## indium aluminum gallium nitride (InAlGaN3) (Cc, no. 9)
GGA-PBEsol results
density: 5.738 g/cm3
average nearest-neighbour interatomic distance: 1.945 Å
lattice parameter along the a axis: 9.830 Å
length of lattice vector b: 5.661 Å
c-axis length: 5.274 Å
β angle of the conventional unit cell: 90.09 degrees

## Fe2PdPt5 (Fmmm)
GGA-PBE results
density: 16.69 g/cm3
average nearest-neighbour interatomic distance: 2.715 Å
lattice parameter along the a axis: 5.497 Å
length of lattice vector b: 7.733 Å
c-axis length: 11.17 Å
mean bond length at the Pd site for 12-fold coordination: 2.778 Å

## Ge2S3Sn2Te (Pm, no. 6)
rev-vdW-DF2 results
density: 5.005 g/cm3
average nearest-neighbour interatomic distance: 2.584 Å
lattice parameter along the a axis: 4.669 Å
length of lattice vector b: 3.946 Å
c-axis length: 10.92 Å
β angle of the conventional unit cell: 90.27 degrees

## Ba3CdO4 (Pm-3m)
GGA-PBE results
density: 5.988 g/cm3
average nearest-neighbour interatomic distance: 2.732 Å
lattice parameter along the a axis: 5.464 Å
mean bond length at the Ba site for 6-fold coordination: 2.732 Å
mean bond length at the Cd site for 6-fold coordination: 2.732 Å

## magnesium cadmium titanium oxide (MgCdTi2O6) (R3, no. 146)
GGA-PBEsol results
density: 5.050 g/cm3
average nearest-neighbour interatomic distance: 1.914 Å
lattice parameter along the a axis: 5.211 Å
c-axis length: 13.78 Å
mean bond length at the Cd site for 6-fold coordination: 2.322 Å
mean bond length at the Mg site for 6-fold coordination: 2.107 Å

## gallium(III) oxide (R-3, no. 148)
GGA-PBEsol results
density: 6.104 g/cm3
average nearest-neighbour interatomic distance: 1.918 Å
lattice parameter along the a axis: 5.040 Å
c-axis length: 13.91 Å
mean bond length at the Ga site for 6-fold coordination: 2.014 Å
lab value: Ga2O3 (α, corundum, R-3c): density 6.4666 g/cm³

## BaHf4O12PbSr2 (I4/mmm, no. 139)
GGA-PBE results
density: 8.174 g/cm3
average nearest-neighbour interatomic distance: 2.246 Å
lattice parameter along the a axis: 5.894 Å
c-axis length: 16.68 Å
mean bond length at the Ba site for 12-fold coordination: 2.974 Å
mean bond length at the Pb site for 12-fold coordination: 2.970 Å

## magnesium zinc scandium selenide (MgZnSc4Se8) (F-43m, no. 216)
GGA-PBEsol results
density: 4.497 g/cm3
average nearest-neighbour interatomic distance: 2.547 Å
lattice parameter along the a axis: 11.00 Å
mean bond length at the Mg site for 4-fold coordination: 2.531 Å
mean bond length at the Zn site for 4-fold coordination: 2.467 Å

## Sr6GaBiO2 (P4/mmm)
r²SCAN results
density: 5.140 g/cm3
average nearest-neighbour interatomic distance: 2.763 Å
lattice parameter along the a axis: 5.128 Å
c-axis length: 10.28 Å
mean bond length at the Sr site for 2-fold coordination: 2.571 Å

## In6P4SbAs (C2)
GGA-PBE results
density: 4.904 g/cm3
average nearest-neighbour interatomic distance: 2.618 Å
lattice parameter along the a axis: 6.115 Å
length of lattice vector b: 18.29 Å
c-axis length: 6.114 Å
β angle of the conventional unit cell: 90.01 degrees

## GeMg2O6Ti (R3, no. 146)
DFT-LDA results
density: 4.530 g/cm3
average nearest-neighbour interatomic distance: 1.889 Å
lattice parameter along the a axis: 4.973 Å
c-axis length: 13.61 Å
mean bond length at the Ge site for 6-fold coordination: 1.907 Å
mean bond length at the Ti site for 6-fold coordination: 1.961 Å

## LiPSe2 (Cc, no. 9)
GGA-PBE results
density: 3.691 g/cm3
average nearest-neighbour interatomic distance: 2.399 Å
lattice parameter along the a axis: 12.33 Å
length of lattice vector b: 5.580 Å
c-axis length: 5.534 Å
β angle of the conventional unit cell: 112.2 degrees